{"compound": "YLaO3", "space_group": "Ia-3", "system": "random alloy", "method": "r²SCAN", "mixing energy [meV per atom]": 25.1, "alloy interaction parameter [eV per shared site]": 0.251, "mass density [g cm⁻³]": 5.52, "unit-cell volume increase over the Vegard value [%]": -0.1}